Calculated properties

compound & theory & remark & result \\
\hline
non-crystalline In$_7$Ge$_{45}$Te$_{18}$Se$_{30}$ & r2SCAN+rVV10 & a learned potential made the glass & volumetric mass density 5.258 g/cm3; E-modulus 31.6 GPa; CN_avg 3.20; average bond length 2.609 Å; formation energy E$_f$ -0.0979 eV per atom \\
non-crystalline Hf$_{0.38}$Al$_{0.37}$Y$_{0.25}$O$_{0.676}$N$_{0.676}$ & r2SCAN with HSE06's shift & a learned potential made the glass & computed Tauc bandgap E$_g$ 3.58 eV; refractive index at 633 nm 2.234 \\
non-crystalline (In$_2$O$_3$)$_{0.559}$(SiO$_2$)$_{0.305}$(Ga$_2$O$_3$)$_{0.136}$ & r2SCAN with HSE06's shift & a learned potential made the glass & refractive index at 633 nm 1.952 \\
non-crystalline Ge$_{19}$Se$_{54}$S$_{27}$ & r2SCAN+rVV10 & a learned potential made the glass & volumetric mass density 3.654 g/cm3; E-modulus 12.3 GPa; CN_avg 2.38; average bond length 2.307 Å; formation energy E$_f$ -0.103 eV per atom \\
non-crystalline Hf$_{0.8}$Si$_{0.11}$Al$_{0.09}$O$_{0.782}$N$_{0.782}$ & r²SCAN & a learned potential made the glass & zero-frequency dielectric constant 23.4 \\
non-crystalline C$_{68}$H$_{32}$ (ρ = 2.269 g/cm³) & r2SCAN+rVV10 & a learned potential made the glass & E-modulus 276 GPa; CN_avg 3.43; average bond length 1.484 Å; formation energy E$_f$ 0.283 eV per atom; hydrostatic pressure 13 GPa \\
non-crystalline As$_{13}$Sb$_{31}$Se$_{56}$ & r2SCAN with HSE06's shift & a learned potential made the glass; this method failed a lab check: Tauc gap, between like materials & computed Tauc bandgap E$_g$ 1.26 eV \\
a-Co$_{65}$Fe$_{21}$B$_{14}$ & r²SCAN & a learned potential made the glass & volumetric mass density 8.249 g/cm3; CN_avg 12.3; average bond length 2.454 Å; formation energy E$_f$ 0.0332 eV per atom \\
non-crystalline C$_{54}$Si$_{36}$H$_{10}$ (ρ = 2.649 g/cm³) & r2SCAN+rVV10 & a learned potential made the glass & E-modulus 260 GPa; average bond length 1.853 Å; formation energy E$_f$ 0.259 eV per atom; hydrostatic pressure -4.1 GPa \\
amorphous Hf54Al21Nb16Si9 oxide & r2SCAN+rVV10 & a learned potential made the glass & volumetric mass density 6.940 g/cm3; E-modulus 134 GPa; mean coordination of the cations 5.75; average bond length 2.005 Å; formation energy E$_f$ -3.40 eV per atom \\
amorphous Al55Si31Mg14 oxide & r2SCAN+rVV10 & a learned potential made the glass & volumetric mass density 2.788 g/cm3; E-modulus 107 GPa; mean coordination of the cations 4.34; average bond length 1.787 Å; formation energy E$_f$ -3.09 eV per atom \\
amorphous Ge27Si13Te60 & r2SCAN+D3 & a learned potential made the glass & energy of formation 0.0410 eV per atom \\
non-crystalline Ge$_8$Se$_9$S$_{83}$ & r2SCAN with HSE06's shift & a learned potential made the glass & refractive index at 1550 nm 2.104 \\
non-crystalline Si$_{21}$Te$_{49}$Se$_{30}$ & r2SCAN+rVV10 & a learned potential made the glass & volumetric mass density 4.482 g/cm3; E-modulus 14.9 GPa; CN_avg 2.46; average bond length 2.502 Å; formation energy E$_f$ -0.122 eV per atom \\
non-crystalline (GeO$_2$)$_{0.8}$(HfO$_2$)$_{0.2}$ & r2SCAN+rVV10 & a learned potential made the glass & volumetric mass density 4.712 g/cm3; E-modulus 59.4 GPa; mean coordination of the cations 4.45; average bond length 1.837 Å; formation energy E$_f$ -2.10 eV per atom \\
non-crystalline Si$_{26}$As$_{43}$Te$_{31}$ & r²SCAN & a learned potential made the glass & zero-frequency dielectric constant 12.9 \\
non-crystalline Ge$_{37}$Sb$_7$Se$_{13}$S$_{43}$ & r2SCAN with HSE06's shift & a learned potential made the glass; this method failed a lab check: Tauc gap, between like materials & computed Tauc bandgap E$_g$ 1.35 eV \\
non-crystalline La$_{0.52}$Al$_{0.48}$O$_{0.93}$N$_{0.38}$ & r²SCAN & a learned potential made the glass & zero-frequency dielectric constant 19.7 \\
non-crystalline Ge$_7$Te$_{55}$Se$_{38}$ & r2SCAN with HSE06's shift & a learned potential made the glass & refractive index at 1550 nm 4.293 \\
non-crystalline B$_{35}$Si$_{28}$H$_{27}$N$_{10}$ (ρ = 2.365 g/cm³) & r2SCAN with HSE06's shift & a learned potential made the glass; this method failed a lab check: refractive index & refractive index at 633 nm 3.163 \\
amorphous Zn79In13Sn8 oxide & r2SCAN+rVV10 & a learned potential made the glass & volumetric mass density 5.921 g/cm3; E-modulus 101 GPa; mean coordination of the cations 4.49; average bond length 2.022 Å; formation energy E$_f$ -1.60 eV per atom \\
non-crystalline La$_{0.75}$Mg$_{0.25}$O$_{1.123}$N$_{0.168}$ & r2SCAN+rVV10 & a learned potential made the glass & volumetric mass density 5.737 g/cm3; E-modulus 85.4 GPa; mean coordination of the cations 5.64; average bond length 2.376 Å; formation energy E$_f$ -3.13 eV per atom \\
non-crystalline Ge$_{14}$Sb$_{20}$S$_{66}$ & r2SCAN with HSE06's shift & a learned potential made the glass & refractive index at 1550 nm 2.394 \\
melt-quenched amorphous hafnium aluminum lanthanum oxide (Al/(Hf+Al+La) = 0.27, La/(Hf+Al+La) = 0.11) & r²SCAN & a learned potential made the glass & zero-frequency dielectric constant 17.1 \\
non-crystalline As$_{36}$Te$_{39}$Se$_{25}$ & r²SCAN & a learned potential made the glass & zero-frequency dielectric constant 18.7 \\
non-crystalline Ga$_{12}$Ge$_{20}$Te$_{68}$ & HSE06 & a learned potential made the glass & computed band gap (tail states excluded) 1.27 eV \\
amorphous Hf36Al34Ta30 oxide & r²SCAN & a learned potential made the glass & zero-frequency dielectric constant 16.8 \\
non-crystalline Si$_{0.84}$Ba$_{0.06}$B$_{0.05}$La$_{0.05}$O$_{1.328}$N$_{0.375}$ & r²SCAN & a learned potential made the glass & zero-frequency dielectric constant 6.67 \\
non-crystalline Ge$_{29}$Si$_{33}$Se$_{38}$ & r2SCAN with HSE06's shift & a learned potential made the glass & refractive index at 1550 nm 3.287 \\
amorphous Sb8Te75Se17 & r2SCAN with HSE06's shift & a learned potential made the glass & refractive index at 1550 nm 4.688 \\
non-crystalline (Al$_2$O$_3$)$_{0.403}$(Y$_2$O$_3$)$_{0.21}$(SiO$_2$)$_{0.387}$ & r2SCAN with HSE06's shift & a learned potential made the glass & computed Tauc bandgap E$_g$ 6.11 eV; refractive index at 633 nm 1.723 \\
amorphous Ge43As17Se40 & r2SCAN with HSE06's shift & a learned potential made the glass; this method failed a lab check: Tauc gap, between like materials & computed Tauc bandgap E$_g$ 0.834 eV \\